A 2D form of germanium carbide (GeC) (uniaxial ε = -0.8% along the shortest lattice translation) was studied in GFN1-xTB (tight binding), where its elastic strain energy equals 1.089 meV per atom and its σ_2D (uniaxial, tensile positive) equals -0.940 N/m.
Within SevenNet-l3i5+D3(BJ) (machine-learned potential), CdZn3O4 in Amm2 (+3% biaxial strain in the (001) plane) is found to have an elastic strain energy of 4.436 meV per atom and an avg. in-plane stress (+ = tension) of 1.739 GPa.
Br3Cl3Cs2Sn2 in No. 25 (ε_biax = +2.4% in the (001) plane) was studied in PET-OMAD-S (machine-learned potential), where its elastic strain energy equals 4.193 meV per atom and its avg. in-plane stress (+ = tension) equals 0.734 GPa.
Within GFN1-xTB (tight binding), graphite (carbon) in No. 194 (+1% equibiaxial strain in (0001), other strain components zero) is found to have an elastic strain energy of 7.784 meV per atom and an avg. in-plane stress (+ = tension) of 14.22 GPa.
Within PBEsol, CdS2Zn in No. 156 (ε_biax = -2.4% in the (0001) plane) is found to have an elastic strain energy of 8.983 meV per atom and an avg. in-plane stress (+ = tension) of -2.771 GPa.
Within PET-MAD-S 1.6 (machine-learned potential), BaNiS2 in No. 129 (uniaxial [001] strain of +2%) is found to have an elastic strain energy of 2.286 meV per atom and a uniaxial stress σ (positive in tension) of 1.636 GPa.
Within rigid-ion Morse (force field), MgZnO2 in P3m1 (+1% biaxial strain in the (0001) plane) is found to have an elastic strain energy of 1.019 meV per atom and an avg. in-plane stress (+ = tension) of 1.324 GPa.
Within PBE, Al5Ga2InN8 in No. 111 (ε_biax = -1.5% in the (001) plane) is found to have an elastic strain energy of 4.269 meV per atom and an avg. in-plane stress (+ = tension) of -3.913 GPa.
Within PET-MAD-S 1.6 (machine-learned potential), Co6TaW in No. 187 (uniaxial [11-20] strain of +1.2%) is found to have an elastic strain energy of 1.761 meV per atom and a uniaxial stress σ (positive in tension) of 4.098 GPa.
Within MACE-MPA-0 (machine-learned potential), bct tin in No. 139 (uniaxial [100] strain of -3.6%, laterally clamped) is found to have an elastic strain energy of 5.318 meV per atom and a uniaxial stress σ (positive in tension) of -1.830 GPa.
BaO6SrZr2 in No. 123 (+2% equibiaxial strain in (001), other strain components zero) was studied in PBEsol (remark: doubtful), where its elastic strain energy equals 13.23 meV per atom.
Within GFN1-xTB (tight binding), Al7GaP8 in No. 6 (uniaxial [010] strain of -2%) is found to have an elastic strain energy of 2.864 meV per atom and a uniaxial stress σ (positive in tension) of -2.171 GPa.
NiSc in No. 221 (ε_biax = -1.5% in the (001) plane) was studied in MACE-MPA-0 (machine-learned potential), where its elastic strain energy equals 4.484 meV per atom and its avg. in-plane stress (+ = tension) equals -2.992 GPa.
Ga2InO6Sc in No. 146 (+1.5% shear deformation between [1-100] and [11-20]) was studied in PET-OMat-S (machine-learned potential), where its elastic strain energy equals 0.594 meV per atom and its τ equals 1.125 GPa.
orthorhombic tungsten phosphide (ε_biax = +0.75% in the (001) plane) was studied in PET-OMAD-S (machine-learned potential), where its elastic strain energy equals 1.321 meV per atom and its avg. in-plane stress (+ = tension) equals 1.946 GPa.
Within PBE, CdPb3Sn2Te6 in No. 38 (ε_biax = -1% in the (100) plane) is found to have an elastic strain energy of 2.776 meV per atom and an avg. in-plane stress (+ = tension) of -1.164 GPa.
pyrochlore O7Pb2Sb2 (uniaxial [110] strain of -2%) was studied in PBE, where its elastic strain energy equals 2.301 meV per atom and its uniaxial stress σ (positive in tension) equals -4.371 GPa.
Mg3ZnO4 in P4/mmm (-4.5% uniaxial strain along [001]) was studied in PBEsol, where its elastic strain energy equals 16.94 meV per atom and its uniaxial stress σ (positive in tension) equals -13.50 GPa.
antimony pentoxide (Sb2O5) in No. 14 (ε_biax = +0.8% in the (100) plane) was studied in r2SCAN, where its elastic strain energy equals 1.513 meV per atom and its avg. in-plane stress (+ = tension) equals 2.651 GPa.
Within r²SCAN+D3(BJ), SSe3W2 in No. 8 (ε_biax = +0.8% in the (001) plane) is found to have an elastic strain energy of 1.913 meV per atom and an avg. in-plane stress (+ = tension) of 1.966 GPa.
Ag2PdO2 in Immm (+3.6% biaxial strain in the (001) plane) was studied in MACE-MPA-0 (machine-learned potential), where its elastic strain energy equals 15.84 meV per atom and its avg. in-plane stress (+ = tension) equals 4.751 GPa.
Al2AsGaSb2 in No. 156 (-2.25% equibiaxial strain in (0001), other strain components zero) was studied in PBE, where its elastic strain energy equals 12.38 meV per atom and its avg. in-plane stress (+ = tension) equals -3.279 GPa.
Within PET-OMAD-S (machine-learned potential), MgO6Zn5 in No. 115 (uniaxial [100] strain of -1.5%) is found to have an elastic strain energy of 0.986 meV per atom and a uniaxial stress σ (positive in tension) of -1.772 GPa.
Within MACE-MPA-0 (machine-learned potential), As2In2Sr in No. 194 (uniaxial [11-20] strain of -2.4%) is found to have an elastic strain energy of 3.516 meV per atom and a uniaxial stress σ (positive in tension) of -1.608 GPa.